Simulation summary

amorphous HfO2 between TiN(001) electrodes, N atom (bonded to 6 Ti at 1.97 to 2.46 Å; 2.1 Å from the defect's centre; 4.0 Å into the electrode from the electrode's outer plane) at interstitial O (3.2 Å into the electrode from the electrode's outer plane) in a stack by LAK ΔSCF on r²SCAN geometries (remark: atoms' shifts narrowly missed their lab check; one small model of the interface; the stack has a lower, rebuilt form) → ΔEB(N 1s) relative to the same atom in the defect-free system -0.83 eV
gas-phase reaction [BMe2Br]2 → 2 BMe2Br by PBE0-D3(BJ) (remark: not checked against measurements; the dimer is a loose pair) → dissociation enthalpy at 298 K 13.2 kJ/mol, ΔS(298 K, 1 bar) for the reaction 152 J/(mol K)
magnesia (MgO) (Fm-3m, No. 225), substitutional nitrogen on the oxygen site, charge 0, spin 1/2, about D3d symmetry, nucleus: O with 6 Mg at 2.10 to 2.12 Å, 2.96 Å from the atom with the most spin, mean of 6 alike by HSE06 → oxygen-17 hyperfine interaction tensor eigenvalue closest to zero -1.83 MHz, ¹⁷O A-tensor eigenvalue of intermediate magnitude -1.84 MHz, largest-magnitude principal value of the ¹⁷O hyperfine tensor -15.3 MHz, core contribution to the ¹⁷O Fermi contact term 3.49 MHz
copper (Cu) (Fm-3m, No. 225), close-packed step with a triangular microfacet (type B) between (111) terraces, unreconstructed monatomic step, vicinal (553) surface, terrace width 9.5 Å, Cu atom with coordination number 7 (cutoff 3.03 Å) by PBEsol → outward displacement from the bulk position normal to the vicinal surface -0.12 angstrom, mean bond-length relaxation (d − d_bulk)/d_bulk -1.8 %, centroid of the occupied d-projected DOS with respect to EF -2.43 eV
Ru(Me-amd)(CO) adsorbed on Ru(10-15), Me-amd: N,N'-dimethylacetamidinate by RPBE//rev-vdW-DF2 (remark: the same calculation in rev-vdW-DF2 missed its lab check) → formation energy relative to Ru(s), CH₄(g), NH₃(g), H₂O(g) and H₂(g) 5.76 eV
a-InGaZnO (In:Ga:Zn = 1:3:2), O atom (bonded to 2 Ga and 1 Zn at 1.82 to 1.94 Å), pristine structure from quench run 1 by HSE06 on r²SCAN geometries (remark: such values missed their lab check; a learned potential made the glass) → ¹⁷O QCC (C_Q) 4.55 MHz
gaseous GaCl2(NEtMe), name: dichloro(ethylmethylamido)gallium by binary-encounter-Bethe (BEB) theory on Hartree-Fock orbitals with an ωB97M-V threshold (remark: not checked against measurements) → σ_ion (total, electron impact, 70 eV) 18.4 Å², σ_ion (total, electron impact, 100 eV) 18.0 Å², σ_ion (total, electron impact, 200 eV) 14.5 Å², σ_ion (total, electron impact, 500 eV) 8.67 Å², σ_ion (total, electron impact, 1000 eV) 5.33 Å²
a Ga dangling bond (backed by three N) with added H near the interface of SiO2 on GaN(1-100), 0.6 Å into the GaN from interface 1 by r²SCAN (remark: one site in one model; a lower structure may be missing; the passivant doesn't stay bonded at the defect; the defect moves or rebonds away from this site; not checked against measurements) → binding energy (positive if bound) relative to interstitial H 5.7 Å into the GaN (Fermi level at the VBM of GaN) 1.14 eV, binding energy (positive if bound) relative to interstitial H 5.7 Å into the GaN (Fermi level at mid-gap of GaN) 1.14 eV
zinc blende GaN co-doped with 8.33% Mg and 8.33% Zr on the cation sites, 0 GPa, Ga₄₀Mg₄Zr₄N₄₈ quasirandom supercell, single configuration by LDA (remark: the same calculation in HSE06 missed its lab check) → calculated energy band gap (counting any defect levels) 1.8 eV
hexagonal lanthanum(III) oxide (P-3m1, No. 164), substitutional zinc on the lanthanum site, net magnetization 1 μB (q = 0), 0 μB (q = -1) by HSE06 (remark: the same atoms are lower as another defect; the host also self-traps holes; from an extrapolated curve; such barriers missed their lab check, and real ones can be far lower) → height of the crossing point above the initial-state minimum in the configuration coordinate diagram, hole capture at q = -1 0.01 eV, Marcus barrier for valence-band hole capture by the -1 charge state 0.02 eV
gas-phase reaction HCOOH → CO2 + H2 by CCSD(T)//PBE0-D3(BJ) (remark: not checked against measurements) → enthalpy change for the reaction at 298 K -14.8 kJ/mol
α-cristobalite SiO₂(101) surface with 4.9 single silanol groups per nm², ordered monolayer of the silanetriol C2H8O3Si (O-H* + R-Si(OH)3 → O-Si(OH)2R* + H2O, R = ethyl), 4.9 × 10¹⁴ molecules/cm², 2 per cell by optB88-vdW on rev-vdW-DF2 geometries (remark: not checked against measurements; the silanes aren't cross-linked) → reaction energy per molecule relative to the uncoated surface and gas-phase molecules (negative = favorable) -0.99 eV